First-principles data

Compound	System	Functional	Remark	Fermi level above the amorphous La2O3 VBM at which charge states +2 and +1 have equal formation energy [eV]	Fermi level above the amorphous La2O3 VBM at which charge states +1 and 0 have equal formation energy [eV]	Fermi level above the amorphous La2O3 VBM at which charge states -1 and -2 have equal formation energy [eV]
an O vacancy near the interface of amorphous La2O3 on amorphous SiO2	6.0 Å into the amorphous SiO2 from interface 1, at a site bonded to 2 Si	HISS	one site in one model; a metastable level in HSE06; the same calculation in HSE06 missed its lab check	1.08	0.35	4.98